Q: What does r²SCAN+D3(BJ)-ATM give for CaAl2Ge2O8 (space group P-3)?
A: The E_form is -2.68 eV per atom.

Task: estimate the DFT (r2SCAN) result for YLu₅Al₂O₂ (space group I4/mmm).
Answer: E_form -1.43 eV per atom

Q: What does hybrid DFT (HSE06) give for ZrTa₂MoSi₂ (space group Cm) (remark: doubtful: it includes the strain energy of another functional's geometry)?
A: The E_form is -0.59 eV per atom.

Task: estimate the WC result for Y₃InS₆ (space group R3).
Answer: E_form -1.73 eV per atom

Task: estimate the PET-OMat-S+D3(BJ) (machine-learned potential) result for BiSbSeTe₂ (space group P2/m).
Answer: E_form -0.25 eV per atom

Task: estimate the DFT (PBEsol) result for AuGa (space group I4₁/amd).
Answer: E_form -0.09 eV per atom

Task: estimate the DFT (PBEsol) result for Hf₂C (space group Fd3̄m).
Answer: E_form -0.75 eV per atom

Q: What does TM give for KNaCa₂Cl₂Br₄ (space group Amm2)?
A: The E_form is -2.19 eV per atom.

Q: What does r²SCAN+D3(BJ) give for MgAg₂SiS₄ (space group I4̄2m)?
A: The E_form is -0.82 eV per atom.

Task: estimate the hybrid DFT (HSE06) result for Mg₄AsPN₆ (space group Cm) (remark: doubtful: it includes the strain energy of another functional's geometry).
Answer: E_form -0.78 eV per atom

Q: What does MACE-MPA-0+D3(BJ) (machine-learned potential) give for LiTiNO (space group Pmmn)?
A: The E_form is -2.22 eV per atom.

Q: What does hybrid DFT (HSE06) give for LaZnAl (space group P4/nmm)?
A: The E_form is -0.42 eV per atom.